{"compound": "amorphous Si-Al-O-N (cation ratio Si:Al = 87:13, N/(N+O) = 0.61)", "method": "r2SCAN+rVV10", "remark": "a learned potential made the glass", "density [g/cm³]": 2.901, "Young's modulus [GPa]": 192, "mean coordination of the cations": 4.04, "mean bond length [Å]": 1.722, "formation energy [eV/atom]": -1.76}
{"compound": "amorphous Ga-Sn-In-O (cation ratio Ga:Sn:In = 35:35:30)", "method": "r²SCAN", "remark": "a learned potential made the glass", "static dielectric constant": 13.1}
{"compound": "amorphous Si-O-N (N/(N+O) = 0.63)", "method": "r2SCAN with HSE06's shift", "remark": "a learned potential made the glass", "theoretical Tauc gap [eV]": 5.21, "refractive index at 633 nm": 1.866}
{"compound": "amorphous AsSe (atomic ratio As:Se = 25:75)", "method": "r2SCAN+rVV10", "remark": "a learned potential made the glass", "density [g/cm³]": 4.306, "Young's modulus [GPa]": 12.7, "mean coordination": 2.25, "mean bond length [Å]": 2.402, "formation energy [eV/atom]": 0.00923}
{"compound": "amorphous Ge–Sb–Te–S (10 at.% Ge, 9 at.% Sb, 76 at.% Te and 5 at.% S)", "method": "r2SCAN with HSE06's shift", "remark": "a learned potential made the glass", "refractive index at 1550 nm": 4.658}
{"compound": "amorphous Ge35Sb26S39", "method": "r2SCAN+rVV10", "remark": "a learned potential made the glass", "density [g/cm³]": 4.356, "Young's modulus [GPa]": 32.8, "mean coordination": 2.99, "mean bond length [Å]": 2.484, "formation energy [eV/atom]": -0.0902}
{"compound": "amorphous Ge25Sb18Se57", "method": "r²SCAN", "remark": "a learned potential made the glass", "static dielectric constant": 18.2}
{"compound": "amorphous ZrLaNbOx (Zr:La:Nb = 58:25:17)", "method": "r2SCAN with HSE06's shift", "remark": "a learned potential made the glass", "theoretical Tauc gap [eV]": 4.50, "refractive index at 633 nm": 2.185}
{"compound": "amorphous Si42Al30La28 oxynitride with 35% N", "method": "r²SCAN", "remark": "a learned potential made the glass", "static dielectric constant": 12.6}
{"compound": "amorphous SiAlBNaOx (Si:Al:B:Na = 39:31:20:10)", "method": "r2SCAN+rVV10", "remark": "a learned potential made the glass", "density [g/cm³]": 2.314, "Young's modulus [GPa]": 57.4, "mean coordination of the cations": 4.01, "mean bond length [Å]": 1.747, "formation energy [eV/atom]": -2.90}
{"compound": "amorphous Si59Al31Na10 oxide", "method": "r2SCAN with HSE06's shift", "remark": "a learned potential made the glass", "theoretical Tauc gap [eV]": 6.50, "refractive index at 633 nm": 1.513}
{"compound": "amorphous Si-Al-Zr-B-O-N (cation ratio Si:Al:Zr:B = 57:24:10:9, N/(N+O) = 0.16)", "method": "r2SCAN+rVV10", "remark": "a learned potential made the glass", "density [g/cm³]": 2.772, "Young's modulus [GPa]": 97.1, "mean coordination of the cations": 4.10, "mean bond length [Å]": 1.730, "formation energy [eV/atom]": -2.67}